{"formula": "Hf2Zr2Ni7Ge6", "sg": "Fmmm", "xc": "r²SCAN", "remark": "doubtful: it includes the strain energy of another functional's geometry", "ΔH_mix relative to Hf4Ni7Ge6 (Im-3m) and Zr4Ni7Ge6 (Im-3m) [meV per atom]": -1.438}